reaction Ir(EtCp)(cod)* → Ir(cod)* + (EtCp)* on Ir(111), cod: 1,5-cyclooctadiene by RPBE//rev-vdW-DF2 (remark: this method puts whole depositions too far uphill) → reaction energy with each species adsorbed separately -1.72 eV
the reactant complex of the gas-phase reaction C6H5NH2 + SiCl(OSiH3)3 → HCl + Si(OSiH3)3(NHC6H5), singlet; second reactant: a molecular model of a chloride; surface modeled: silica by ωB97X-D3(BJ) → Si–N distance (bond formed in the reaction) 3.46 Å, Si-N Mayer bond order (bond formed by the reaction) 0.00
the gas-phase reaction W(tBu)F5 → WF5 + tBu by a collision-limit estimate on PBE0-D3(BJ) (remark: not checked against measurements) → log10(k∞,max/s⁻¹) at 200 °C 3.5, log10(k∞,max/s⁻¹) at 300 °C 6.5, log10(k∞,max/s⁻¹) at 400 °C 8.6
4H-SiC (space group P63mc), Si on C's site next to interstitial F, 4H polytype, charge -1, on the C site with 4 Si at 1.88 to 1.90 Å, atom: Si with 4 Si at 2.12 to 2.18 Å and 1 F at 2.23 Å, part of the defect by HSE06 ΔSCF on r2SCAN geometries (remark: such values missed their lab check; the frozen core may make Si's shifts 10 to 20% too large) → ΔE_B(Si 2p) relative to the perfect-crystal Si site average -3.50 eV
gaseous SiF3, name: silicon trifluoride by r2SCAN-D4//ωB97X-D3(BJ) → IP_ad 9.25 eV
amorphous Al2O3 with 7.2 OH per 100 Å² of surface, H2 adsorbed on a full inhibitor layer of acetic acid (bound by AcOH + OH* → C2H3O2* + H2O; 5.4 per nm²), 1.11 nm² supercell by transition-state theory on rev-vdW-DF2//r2SCAN+rVV10 (remark: r2SCAN+rVV10 missed its lab check on layers' densities and losses; one patch of a glass that a learned potential made; the reference surface relaxed to a lower form; the slab has a lower form) → log10[k_des,mol (s⁻¹)] at 350 °C 13.1, log10[k_des,mol (s⁻¹)] at 450 °C 13.0
HfO2/In-terminated InP(001), Hf atom (bonded to 6 O at 2.01 to 2.20 Å; 5.8 Å into the amorphous HfO2 from the interface) in a stack by r2SCAN ΔSCF on HSE06 geometries (remark: atoms' shifts narrowly missed their lab check; one small model of the interface; the frozen core made Hf's shifts 21% too large in test molecules) → Hf 4f XPS peak shift towards higher binding energy from the average position inside the amorphous HfO2 0.01 eV
2H-WS2 (space group P63/mmc), Rh on W's site by HSE06 → PL FWHM (300 K, electron capture, initial charge 0) 0.20 eV
CH3CH(CH3)NC(CH3)NC(CH2)CH3 on the (111) surface of copper by r2SCAN+rVV10//rev-vdW-DF2 (remark: the same calculation in rev-vdW-DF2 missed its lab check) → formation energy taking CH4(g), NH3(g) and H2(g) as reference states 7.45 eV
Ni2Si (space group Pnma), off-center O on Ni's site, the 4c Ni site whose nearest neighbor is Si at 2.29 Å by PBEsol + defect scattering theory (remark: not checked against measurements; another form has nearly the same energy) → isotropic average of the dilute-limit defect resistivity per at.% 32.8 μΩ cm per at.%
SiO2 (amorphous, surface OH: 4.1 nm⁻²), gain peak (mostly the Si-H stretch of SiH3 bonded to O; the 3rd highest in wavenumber of 3 such) in the infrared difference spectrum (after less before, reacting groups only, field normal to the surface, 20 cm-1 line width) of the step O-H* + SiH3(NiPr2) → O-SiH3* + HNiPr2, cell area 1.5 nm² by r2SCAN+rVV10 (remark: such values missed their lab check in r2SCAN+rVV10; one small patch, and a learned potential made the glass; the product may have lower forms) → harmonic wavenumber 2169 cm^-1
the gas-phase dissociative electron attachment e⁻ + AuMe(N2) → AuMe⁻ + N2 by B2GP-PLYP-D3(BJ)//ωB97X-D3(BJ) (remark: not checked against measurements) → thermochemical onset at 0 K 0.08 eV